trigonal ordered Ba0.75Sr0.25Si2 [P-3m1] / PBEsol / mean atomic volume 24.2 Å^3/atom
orthorhombic Sr2Pd5Au5 [Pmmm] / r2SCAN / DOS within ~0.4 eV of E_F 0.417 states/eV per atom
orthorhombic PtNi2 (010) surface [Cmcm], 11.0 Å slab / MS-B86bl / vacuum work function 5.16 eV
monoclinic Si4PN3 [C2/m] / vdW-DF2 / formation energy -0.43 eV per atom
orthorhombic Li4CuNBr2 (100) surface [Immm], 5.5 Å slab / WC / theoretical energy band gap 0.00 eV
B31 NiSi (001) surface, 5.5 Å slab / PBEsol / DOS within ~0.2 eV of E_F 0.578 states/eV per atom
tetragonal HfTiMoCu [P4mm], V_Hf[0], 32-atom cell, μ_i = μ_i(pure element) / r2SCAN / E_f 3.44 eV
monoclinic In4Bi (010) surface [C2/m], 4.7 Å slab / PBEsol / surface energy per unit area 0.46 J m-2
trigonal ordered Rb0.5K0.5AgTe (11-20) surface [P-3m1], 11.8 Å slab / PBEsol / E_vac − E_CBM 3.08 eV
tetragonal Y5RuCu4 (110) surface [P4/mmm], 7.2 Å slab / PBEsol / DOS within ~0.2 eV of E_F 0.842 states/eV per atom
Ta2Fe3Ga [P63/mmc] / r2SCAN / length of lattice vector a 4.838 angstrom / c 8.033 angstrom / theoretical density 12.22 g cm⁻³ / mean nearest-neighbour distance 2.528 angstrom / minimum interatomic distance 2.337 angstrom
wurtzite ZnO [P63mc], Mo substituting for Zn, 1 in 18 / N12 (remark: doubtful: it includes the strain energy of another functional's geometry) / ΔE_sub 3.70 eV